First-principles data

r2SCAN predicts that the complex formed by an O dopant on a N site and a B dopant on a Si site in beta-Si3N4 (3-coordinate N site, mean N–Si bond length 1.73 Å, spin-only moments 0 μB (charge 0) and 1 μB (charge -1)) (remark: one charge is never the lowest (negative U); such barriers missed their lab check, and real ones can be far lower) has a classical e⁻ capture barrier (CCD curve crossing, q_initial = 0) of 0.20 eV and a classical barrier for hole capture at charge state -1 (configuration-coordinate diagram) of 2.00 eV.